Simulation summary

r2SCAN+rVV10 run on (012) Ba12FeSi3S20 surface (Pm, #6), terminated by 2 Ba over 2 S, Ba2S2, 4 S, 2 Ba, Si2S2 and SiS2, from the bulk band edges finished: ionization energy = 4.22 eV
r²SCAN run on Nb2RuPdSn2 (I-42d), (110) surface, ending in Nb2RuPdSn2 over Nb2RuPdSn2, from the bulk band edges finished: ionization energy = 4.66 eV
r2SCAN+rVV10 run on (110) Sr3Al2Bi4 surface (C2/c, #15), terminated by Bi over Al, from the bulk band edges finished: ionization energy = 3.38 eV
HSE run on (110) ZnMnAl4Se8 surface (P-4, #81), terminated by MnAlSe2 (out of ZnMnAl2Se4) over Al2Se4, from the bulk band edges finished: ionization energy = 7.15 eV
r2SCAN+rVV10 run on MgHg4Te5 (I-4m2), (001) surface, ending in half a plane of Hg over Te, Hg, Te, Hg, Te and Hg, from the bulk band edges finished: ionization energy = 5.00 eV
HSE run on (010) ZnBe2Te3 surface (Cc, #9), terminated by ZnBeTe over Te, from the bulk band edges finished: ionization energy = 5.64 eV
r²SCAN run on sodium hexafluorotitanate (Na2TiF6) (P321, #150), (11-20)-oriented surface, terminated by Na over Na2F4, from the bulk band edges finished: ionization energy = 8.50 eV
r2SCAN+U run on (110) CaCoSi2O6 surface (C2/c, #15), terminated by O over Co, O and Si, from the bulk band edges finished: ionization energy = 6.73 eV
r²SCAN run on RuSi2 (Cmce), (001) surface, ending in Ru over 2 Si, from the bulk band edges finished: ionization energy = 4.62 eV
HSE run on (10-13) CdI2-type vanadium diiodide surface, terminated by I over I, V and I, from the bulk band edges finished: ionization energy = 6.70 eV
r²SCAN run on thenardite (sodium sulphate) (Fddd, #70), (111)-oriented surface, terminated by Na over O, from the bulk band edges finished: ionization energy = 5.45 eV
r²SCAN run on (101) FePdTeO6 surface (P4_2nm, #102), terminated by FeO over O, from the bulk band edges finished: ionization energy = 5.86 eV